Simulation summary

SevenNet-0 (machine-learned potential) gives ZrTiSi2 (Pmc21) a volume per atom of 16.5 A^3/atom.

PBEsol predicts that a 2D form of TlGeF3 has a conduction band minimum below the vacuum level of 2.00 eV.

PBE predicts that the (100) surface of PtCu6 (C2/m) (8.6 Å film) has a mean density of states in a window of roughly ±0.2 eV centred on EF of 0.369 states/eV per atom.

PBE gives WO3 (Pm-3m) a computed energy gap of 0.63 eV. Experiment gives WO3 (phase not stated) a band gap of 2.7 eV (indirect, approximate).

PBE predicts that a (100)-oriented ε-Ag3Sn surface (film 11.9 angstroms in thickness) has an E_vac − EF of 4.41 eV.

PBEsol gives a (11-20)-oriented In2AlNSb2 surface (P3m1) (film 6.2 angstroms in thickness) a surface energy σ of 0.33 J/m2.

PBE+D3(BJ) predicts that neutral V_In (site 1 of 2) in InS (P-6m2) (32-atom supercell) (remark: doubtful) has a total magnetization of the cell of 0.423 μ_B and a largest atomic spin magnetic moment of 0.051 μ_B.

RPBE gives neutral V_N (site 5 of 8) in Hf2ZrSn3N8 (P1) (28-atom supercell) (remark: doubtful) a total magnetization of the cell of 0.495 μ_B and a largest atomic spin magnetic moment of 0.089 μ_B.

PBE predicts that a (100)-oriented NbWCr2N2 surface (P4/nmm) (film 4.5 angstroms in thickness) (remark: doubtful) has a mean density of states in a window of roughly ±0.2 eV centred on EF of 1.082 states/eV per atom.

PBEsol+D3(BJ) gives a (111)-oriented Au surface (Fm-3m) (film 16.5 angstroms in thickness) (remark: doubtful: it includes the strain energy of another functional's geometry) a surface energy σ of 1.76 J/m2. Measurements on Au (fcc, Fm-3m) find a mean surface energy of 1.4 J/m².

r2SCAN+D3(BJ) gives Cu_Zn (site 3 of 3) in Zn3In2S6 (P3m1) (1 out of 9) a ΔE_sub of 0.91 eV.

PBE+D3(BJ) gives a sheet of 1T-HfSe2 (P-3m1) (5 layers) a ⟨dNN⟩ of 2.671 Å, a thickness between the outermost atoms of 27.48 Å and an average interlayer spacing of 6.076 Å.

PBE gives LiMg2Ag3 (P-3m1) a bulk modulus of 56 GPa.

MACE-MPA-0 (machine-learned potential) predicts that Ni2Pt4Si3 (Amm2) has a Debye temperature from elastic constants of 232.7 K.

WC predicts that a (001)-oriented Pt2Al9 surface (P21/c) (film 4.4 angstroms in thickness) (remark: doubtful: it includes the strain energy of another functional's geometry) has a surface energy σ of 1.56 J/m2.

PBE gives S_N (next to 3 Al and 1 Sc) in YScAl4N6 (Cm) (1 out of 18) (remark: doubtful) a total magnetization of the cell of 0.330 μ_B and a largest atomic spin magnetic moment of 0.065 μ_B.